{"formula": "Y2BiO2", "sg": "I4/mmm", "case": "+4.5% [100] uniaxial strain", "xc": "HISS", "density of states within about 0.2 eV of the Fermi level [states/eV per atom]": 0.114, "uniaxial stress, positive in tension [GPa]": 4.552}